Crystal; Space group; System; Functional; Result
Si; Fd-3m, no. 227; brittle cleavage on a (111) plane containing an interstitial fluorine layer, 1.95 F per nm² or 1 per 4 primitive cells of the plane, neutral cell, cut between atomic planes 2.36 Å apart; r2SCAN meta-GGA; "rigid separation energy (at a rigid opening of 0.25 Å) 0.227 J/m²; rigid separation energy (at a rigid opening of 0.45 Å) 0.558 J/m²; rigid separation energy (at a rigid opening of 0.65 Å) 0.890 J/m²; rigid separation energy (at a rigid opening of 0.9 Å) 1.277 J/m²; rigid separation energy (at a rigid opening of 1.4 Å) 1.912 J/m²; rigid separation energy (at a rigid opening of 2.2 Å) 2.323 J/m²"
Cu; Fm-3m, no. 225; brittle cleavage along a (111) sheet of Pb solutes occupying Cu lattice sites, 4.52 Pb per nm² or 1 per 4 primitive cells of the plane, neutral cell, cut between atomic planes 2.06 Å apart; r2SCAN meta-GGA; "rigid separation energy (at a rigid opening of 0.25 Å) 0.199 J/m²; rigid separation energy (at a rigid opening of 0.45 Å) 0.468 J/m²; rigid separation energy (at a rigid opening of 0.65 Å) 0.746 J/m²; rigid separation energy (at a rigid opening of 0.9 Å) 1.055 J/m²; rigid separation energy (at a rigid opening of 1.4 Å) 1.499 J/m²; rigid separation energy (at a rigid opening of 2.2 Å) 1.823 J/m²"
BaF2; Fm-3m; cleavage on the (110) plane, fluorite-type structure, cut between atomic planes 2.19 Å apart, with Ba and F outermost on both sides; r2SCAN meta-GGA; "rigid separation energy (at a rigid opening of 0.15 Å) 0.035 J/m²; rigid separation energy (at a rigid opening of 0.3 Å) 0.118 J/m²; rigid separation energy (at a rigid opening of 0.45 Å) 0.223 J/m²; rigid separation energy (at a rigid opening of 0.55 Å) 0.298 J/m²; rigid separation energy (at a rigid opening of 0.6 Å) 0.336 J/m²; rigid separation energy (at a rigid opening of 0.8 Å) 0.481 J/m²"
Co; P63/mmc; cleavage through a sheet of Ru on Co sites in the (0001) plane, 4.78 Ru per nm² or 1 per 4 primitive cells of the plane, neutral cell, cut between atomic planes 1.98 Å apart; DFT (PBEsol); "rigid separation energy (at a rigid opening of 0.25 Å) 0.419 J/m²; rigid separation energy (at a rigid opening of 0.45 Å) 1.071 J/m²; rigid separation energy (at a rigid opening of 0.54 Å) 1.396 J/m²; rigid separation energy (at a rigid opening of 0.65 Å) 1.792 J/m²; rigid separation energy (at a rigid opening of 0.9 Å) 2.630 J/m²; rigid separation energy (at a rigid opening of 1.4 Å) 3.850 J/m²"